Simulation summary

rhombohedral intermetallic Ca2RhPt3 (R-3m), neutral platinum vacancy defect (Vac_{Pt}), 24-atom cell / LDA / D(E) averaged from about 0.4 eV below to about 0.4 eV above E_F 0.538 states/eV per atom
monoclinic ordered MgSi0.5Ge0.5O3 (C2/m) / MACE-MPA-0 (machine-learned potential) / ΔE_f -2.41 eV/atom
tetragonal nickel gallium selenide (Ni5GaSe2) (I4/mmm), 2D form, 1 layer / MS0 (remark: doubtful) / WF 4.79 eV
MgAuZn2 (I4/mmm), (100) surface, 4.0 Å film / PBEsol (remark: doubtful) / WF 3.78 eV
triclinic RbSnTe2S (P-1) / HSE06 (remark: doubtful: the cells may differ in a second way, such as a distortion that only some of them made, so their differences needn't come from the stated change) / calculated electronic band gap 1.75 eV
tetragonal strontium magnesium palladium germanide (SrMgPdGe2) (I-4m2), (100) facet, 8.6 Å film / PBEsol (remark: doubtful) / D(E) averaged from about 0.2 eV below to about 0.2 eV above E_F 0.475 states/eV per atom
trigonal ordered Mg0.25Zn0.75S0.625Se0.375 (P3m1), mercury-for-zinc substitution (Hg_{Zn}) (site 3 of 6), 1 in 18 / r²SCAN / energy of substitution 1.38 eV
Sr2ZnAsBi (P-1), Ca substituting for Sr (3-fold site), 1 in 12 / vdW-DF-cx (remark: doubtful: it includes the strain energy of another functional's geometry) / energy of substitution 0.22 eV
tetragonal intermetallic TaNbMnRu3 (I4/mmm) / PBEsol / ΔE_f -0.19 eV/atom
chalcopyrite ZnSiSb2 / optB88-vdW (remark: doubtful) / average electron effective mass 0.15 m0
Ti4TaV3C4 (R3m), Zr substituting for Ti (site 2 of 2), 1 in 8 / SevenNet-l3i5 (machine-learned potential) / energy of substitution 0.28 eV
tetragonal iridium indium oxide (IrIn8O8) (I4/mmm), neutral iridium-on-indium antisite defect (Ir_{In}) (site 1 of 2), 34-atom cell / PBEsol / D(E) averaged from about 0.4 eV below to about 0.4 eV above E_F 0.090 states/eV per atom / net spin magnetic moment per cell 0.000 Bohr magnetons / maximum atom-resolved spin moment 0.000 Bohr magnetons